DFT results

crystal; theory; energy relative to the starting structure [eV]
Si: silicon with 2 C and 1 F added, structure 1f5461; PBEsol; -3.36
HfO2: the (−111) surface of monoclinic HfO2 with 1 C, 2 F and 3 H added, structure 7b0855; PBEsol; -0.77